Computed values

AlCoLa (space group C2/m), (0 1 0) surface plane, slab thickness = 4.4 Å / PBEsol+DMFT / largest lasting moment of a d shell in the paramagnet 0.146 μB / largest instantaneous moment of a d shell 1.371 μB / mass enhancement of the quasiparticles 1.181
Pt₂MnMg (space group P4/mmm), Fe atom occupying a Mn lattice site, 1-in-8 replacement / PBEsol+DMFT (remark: not the ground state) / largest lasting moment of a d shell in the paramagnet 3.937 μB / largest instantaneous moment of a d shell 4.031 μB
GaCo₂AgF₈ (space group Cmmm) / PBEsol+DMFT (remark: not the ground state) / largest lasting moment of a d shell in the paramagnet 2.956 μB / largest instantaneous moment of a d shell 2.964 μB
AlCu₃Ni₄ (space group Pmm2) / PBEsol+DMFT / largest lasting moment of a d shell in the paramagnet 0.168 μB / largest instantaneous moment of a d shell 1.001 μB
Mn₅Nb₄Zr (space group P4/mmm) / PBEsol+DMFT / largest lasting moment of a d shell in the paramagnet 0.202 μB / largest instantaneous moment of a d shell 1.851 μB / mass enhancement of the quasiparticles 1.288
FeInF₃ (space group Pm3̄m) / PBEsol+DMFT / largest lasting moment of a d shell in the paramagnet 3.913 μB / largest instantaneous moment of a d shell 3.925 μB
MoSi7C8 (space group I-4m2), Ge substituting for Si (site 1 of 2), 1 in 14 / PBEsol+DMFT / largest lasting moment of a d shell in the paramagnet 1.331 μB / largest instantaneous moment of a d shell 2.077 μB
NiPtCo₂Fe₆ (space group P4mm), Al atom occupying a Fe lattice site (next to 8 Fe), 16.7% Al doping / PBEsol+DMFT / largest lasting moment of a d shell in the paramagnet 2.490 μB / largest instantaneous moment of a d shell 2.739 μB
AlFe₆Ge (space group P6̄m2), neutral vacant Fe site (site 1 of 2), simulation box of 24 atoms / PBEsol+DMFT / largest lasting moment of a d shell in the paramagnet 1.727 μB / largest instantaneous moment of a d shell 2.308 μB
Na2TlFeO4 (space group P2/m), Sn substituting for Tl, 1 in 4 / PBEsol+DMFT / largest lasting moment of a d shell in the paramagnet 4.776 μB / largest instantaneous moment of a d shell 4.796 μB
AlNbCN (space group P3m1) / PBEsol+DMFT / largest lasting moment of a d shell in the paramagnet 0.151 μB / largest instantaneous moment of a d shell 1.615 μB
WMo3Se6Te2 (space group Pm), S substituting for Te (next to 2 Mo and 1 W), 1 in 4 / PBEsol+DMFT / largest lasting moment of a d shell in the paramagnet 0.045 μB / largest instantaneous moment of a d shell 1.762 μB
Ni₂CoSe₄ (space group C2/m) / PBEsol+DMFT / largest lasting moment of a d shell in the paramagnet 0.246 μB / largest instantaneous moment of a d shell 1.432 μB / mass enhancement of the quasiparticles 1.370
Al₆FeSi₂ (space group P6̄2m), (101̄0) surface plane, slab thickness = 5.8 Å / PBEsol+DMFT / largest lasting moment of a d shell in the paramagnet 0.562 μB / largest instantaneous moment of a d shell 1.711 μB / mass enhancement of the quasiparticles 1.344
AlB2-type CrB₂ / PBEsol+DMFT / largest lasting moment of a d shell in the paramagnet 1.040 μB / largest instantaneous moment of a d shell 2.140 μB
TiMnNa₂S₄ (space group P2/m), Ag atom occupying a Mn lattice site, 1-in-4 replacement / PBEsol+DMFT / largest lasting moment of a d shell in the paramagnet 4.401 μB / largest instantaneous moment of a d shell 4.455 μB